DFT results

Crystal & Symmetry & Theory & Bulk modulus B$_0$ [GPa] \\
\hline
Rh4ZnSi2 & P4/mmm & DFT-r2SCAN & 229 \\